| compound | space group | system | functional | result |
|---|---|---|---|---|
| hexagonal Ga4Ti5 | #193 | -1.6% (0001) biaxial strain | r2SCAN | density of states N(E) averaged over approximately EF ± 0.4 eV 0.962 states/eV per atom; energy difference ΔE with respect to the unstrained lattice 7.437 meV per atom; ⟨σ∥⟩ (tension positive) -4.958 GPa |
| monoclinic FeTi2SeS2 | #5 | - | r2SCAN | computed bandgap energy 0.00 eV |
| cubic ordered Cs0.5Rb0.5Au | #225 | - | rev-vdW-DF2 | Hill shear modulus 8.35 GPa; isotropic Young's modulus in the Voigt–Reuss–Hill (VRH) scheme 21.09 GPa; stiffness matrix element C11 23.34 GPa; stiffness matrix element C12 10.56 GPa; stiffness matrix element C44 9.99 GPa |
| monoclinic SnGe5Se2Te4 | #8 | - | AM05 | harmonic average of the effective mass of holes over crystal directions 0.223 m₀ |